Within r2SCAN+rVV10, tetrakis(tert-butoxo)hafnium adsorbed on a full inhibitor layer of acetic acid (bound by AcOH + OH* → C2H3O2* + H2O; 6.7 per nm²) on amorphous HfO2 with 6.7 OH/nm² (1.19 nm² cell) (remark: not checked against measurements; crowded by its periodic images; one patch of a glass that a learned potential made) is found to have an E_ads of the molecule (negative = bound) of -1.30 eV.